First-principles data

r2SCAN run on AgAuZn2 in P2_1 finished: spin polarisation of the current, negative for the minority spin = 0.00 %, lowest plasma frequency of any direction = 6.72 eV, highest plasma frequency of any direction = 7.41 eV, resistivity times mean free path = 11.4 10⁻¹⁶ Ω m², resistivity times mean free path, along the best axis = 10.4 10⁻¹⁶ Ω m², resistivity times mean free path, along the worst axis = 12.3 10⁻¹⁶ Ω m²
r2SCAN run on schafarzikite-type ZnSb2O4, temperature: 900, carriers: holes, doping: 19 finished: ratio of the best axis's peak power factor with holes at 900 K by AMSET to the worst axis's at that doping = 2.6, peak figure of merit with holes at 900 K for an assumed lattice = 0.29, holes' deformation potential = 1.0 eV, electronic permittivity, as AMSET was given it = 4.5, static permittivity, as AMSET was given it = 10.9, polar phonon's effective energy = 46 meV
r2SCAN run on VBe2C2 in P6_3/mmc finished: volume = 7.6 Å³ per atom
Boltzmann equation in the hybrid HSE06 run on spinel MgCr2O4, temperature: 600 (remark: without scattering by spins) finished: mean lattice thermal conductivity at 600 K by the Boltzmann equation in HSE06 = 24.55 W/(m K), lattice thermal conductivity in its worst direction at 600 K by the Boltzmann equation in HSE06 = 24.55 W/(m K), ratio of the best direction's lattice thermal conductivity to the worst's at 600 K by the Boltzmann equation in HSE06 = 1.00
HSE06 run on LuAlO3 in P6_3/mmc finished: computed band gap = 5.27 eV
r2SCAN+rVV10 run on CsIn2Sb2 in I4/mmm, (001) surface finished: work function = 1.85 eV
Boltzmann equation in r2SCAN run on Pt16Sn16S15 in R3 finished: share of the lattice thermal conductivity that is tunnelling between modes at 300 K by the Boltzmann equation in r2SCAN = 2.68 %, ratio of the best direction's lattice thermal conductivity to the worst's at 300 K by the Boltzmann equation in r2SCAN = 1.27, lattice thermal conductivity in its worst direction at 300 K by the Boltzmann equation in r2SCAN = 5.02 W/(m K), mean width of the phonons, as a share of their frequency, in r2SCAN at 300 K = 0.5 %, mean lattice thermal conductivity in r2SCAN at 300 K = 5.47 W/(m K)
r2SCAN run on GaSiSb in P4_12_12, (210) surface finished: surface energy = 0.81 J/m²